1. InGa3TeSe3 [P3m1], +1% uniaxial strain along [11-20]: PET-OMat-S+D3(BJ) (machine-learned potential) total energy per atom referenced to zero strain 0.460 meV per atom, uniaxial normal stress (compression negative) 0.573 GPa